Computed values

- Y4Ni3Ga [Pmm2]: PET-OMat-S (machine-learned potential) elastic Debye temperature 212.3 K
- Al2 Ga1 Pt4 Y1 [No. 166], neutral Al_Ga defect, 32-atom cell, from the pure elements: rev-vdW-DF2 (remark: doubtful: it includes the strain energy of another functional's geometry) defect formation energy -1.1 eV
- Ag1 Al1 Y1 [No. 157], neutral Al_i defect, 54-atom cell, from the pure elements: DFT-PBEsol defect formation energy 1.8 eV
- Co4 Fe4 Ni1 Pt1(010) surface [No. 38], 7.2 Å film: DFT-PBEsol mean distance to the nearest neighbour 2.435 Å, distance between the film's outermost nuclei 5.565 Å, shortest distance between two atoms 2.389 Å